When Li2MnZrSe4 (P2/m, #10) (spins antiparallel between neighbouring (100) planes) is calculated with DFT (PBEsol), the atomic volume is 20 Å3/atom.
We ran HSE06 hybrid DFT on Ba2MgAgAl4 (C2/m, #12) (-1.6% [010] uniaxial strain) and found that its atomic volume is 28 Å3/atom.